hybrid DFT (HSE06) run on HfTiGe2O8 in No. 82, +1.6% biaxial strain in (001), no Poisson relaxation finished: calculated band gap = 4.08 eV